compound & space group & functional & result \\
\hline
FePdCl5 & C2/c, No. 15 & HSE06 hybrid DFT & theoretical smallest valence-to-conduction band separation at the same k-point 2.10 eV \\
SrBi2S4 & R-3m, No. 166 & HSE06 hybrid DFT & theoretical smallest valence-to-conduction band separation at the same k-point 1.76 eV; theoretical band gap including spin-orbit coupling 1.10 eV; theoretical minimum direct band gap with spin-orbit coupling 1.10 eV \\
C22H28I4N4O2PtS2 & P-1, No. 2 & HSE06 hybrid DFT & theoretical smallest valence-to-conduction band separation at the same k-point 2.55 eV; theoretical band gap including spin-orbit coupling 2.18 eV; theoretical minimum direct band gap with spin-orbit coupling 2.37 eV \\
TlCdAlF6 & Imma & HSE06 hybrid DFT & theoretical smallest valence-to-conduction band separation at the same k-point 6.06 eV; theoretical band gap including spin-orbit coupling 5.91 eV; theoretical minimum direct band gap with spin-orbit coupling 5.95 eV \\
ZnCm2TiO6 & P21/c & HSE06 hybrid DFT & theoretical smallest valence-to-conduction band separation at the same k-point 4.63 eV; theoretical band gap including spin-orbit coupling 4.11 eV \\
KCm2NbO6 & C2/m, No. 12 & r2SCAN meta-GGA & theoretical smallest valence-to-conduction band separation at the same k-point 2.83 eV \\
K3LiMo2O8 & P-3m1, No. 164 & HSE06 hybrid DFT & theoretical smallest valence-to-conduction band separation at the same k-point 6.01 eV; theoretical band gap including spin-orbit coupling 5.94 eV \\
La2CoInO6 & P21/c, No. 14 & HSE06 hybrid DFT & theoretical smallest valence-to-conduction band separation at the same k-point 3.81 eV; theoretical band gap including spin-orbit coupling 3.76 eV \\
ScNpO3 & Pnma, No. 62 & r2SCAN+U & theoretical smallest valence-to-conduction band separation at the same k-point 2.33 eV; theoretical band gap including spin-orbit coupling 1.92 eV \\
C16H11Cl2NO4 & P-1 & HSE06 hybrid DFT & theoretical smallest valence-to-conduction band separation at the same k-point 3.69 eV; theoretical band gap including spin-orbit coupling 3.69 eV \\
SrTeSe3 & Pnma, No. 62 & HSE06 hybrid DFT & theoretical smallest valence-to-conduction band separation at the same k-point 0.55 eV; theoretical band gap including spin-orbit coupling 0.27 eV; theoretical minimum direct band gap with spin-orbit coupling 0.44 eV \\
Sr2BiVO6 & Cmc21 & HSE06 hybrid DFT & theoretical smallest valence-to-conduction band separation at the same k-point 4.19 eV; theoretical band gap including spin-orbit coupling 3.91 eV; theoretical minimum direct band gap with spin-orbit coupling 3.91 eV \\